Calculations on ordered In0.75Al0.25Sb in No. 121 (at 600 K) with r2SCAN+rVV10 yield a phonon frequency below which 50% of the heat is carried of 27 cm⁻¹ and a phonon frequency below which 90% of the heat is carried of 66 cm⁻¹.
With r²SCAN, we obtain for Gd7YO12 in I212121 (at 300 K) a phonon frequency below which 50% of the heat is carried of 45 cm⁻¹ and a phonon frequency below which 90% of the heat is carried of 92 cm⁻¹.
Calculations on MgVSi2O6 in No. 15 (at 600 K) with r2SCAN+U yield a phonon frequency below which 50% of the heat is carried of 91 cm⁻¹ and a phonon frequency below which 90% of the heat is carried of 321 cm⁻¹.
With r²SCAN, we obtain for double perovskite Ba2InSbO6 (at 300 K) a phonon frequency below which 50% of the heat is carried of 84 cm⁻¹ and a phonon frequency below which 90% of the heat is carried of 236 cm⁻¹.
With r2SCAN+U, we obtain for MgNiF5 in No. 14 (at 600 K) a phonon frequency below which 50% of the heat is carried of 58 cm⁻¹ and a phonon frequency below which 90% of the heat is carried of 224 cm⁻¹.
Calculations on BaB2S6 in Cmce (at 600 K) with r²SCAN yield a phonon frequency below which 50% of the heat is carried of 56 cm⁻¹ and a phonon frequency below which 90% of the heat is carried of 289 cm⁻¹.
Calculations on Zn3Al2SeS5 in No. 146 (at 600 K) with r²SCAN yield a phonon frequency below which 50% of the heat is carried of 40 cm⁻¹ and a phonon frequency below which 90% of the heat is carried of 77 cm⁻¹.
Calculations on Ba2(CN2)Cl2 in No. 12 (at 300 K) with r2SCAN+rVV10 yield a phonon frequency below which 50% of the heat is carried of 45 cm⁻¹ and a phonon frequency below which 90% of the heat is carried of 102 cm⁻¹.
With r²SCAN, we obtain for geikielite (MgTiO3) in R-3 (at 300 K) a phonon frequency below which 50% of the heat is carried of 101 cm⁻¹ and a phonon frequency below which 90% of the heat is carried of 283 cm⁻¹.
Calculations on Y3O2F5 in No. 62 (at 600 K) with r²SCAN yield a phonon frequency below which 50% of the heat is carried of 72 cm⁻¹ and a phonon frequency below which 90% of the heat is carried of 201 cm⁻¹.
Calculations on Ba3MnS5 in No. 140 (at 300 K) with r2SCAN+rVV10 yield a phonon frequency below which 50% of the heat is carried of 32 cm⁻¹ and a phonon frequency below which 90% of the heat is carried of 123 cm⁻¹.
With r2SCAN+rVV10, we obtain for ordered Mg0.25Hg0.25Cd0.5S in No. 121 (at 300 K) a phonon frequency below which 50% of the heat is carried of 26 cm⁻¹ and a phonon frequency below which 90% of the heat is carried of 80 cm⁻¹.